Computed values

At the DFT-r2SCAN level, MgAg4Zn3 [P4/mmm] shows a ρλ figure of merit along the worst transport axis of 9.98 ×10⁻¹⁶ Ω m².
According to DFT-r2SCAN, NiPd3Zn [C2/c] has a ρλ figure of merit along the worst transport axis of 14.4 ×10⁻¹⁶ Ω m² and a spin polarisation of the current of 63 %.